DFT results

(100)-oriented monoclinic AlGaO$_3$ surface (C2/m), d$_{slab}$ = 11.5 Å / MACE-MPA-0 (machine-learned potential) / surface energy: 0.63 J/m2
Ti$_3$CN$_2$ (C2/m), neutral titanium-site vacancy (site 2 of 4), 36-site supercell / r2SCAN / mean outward shift of the defect site's first shell of neighbours: 0.083 Å / largest shift of a host atom: 0.125 Å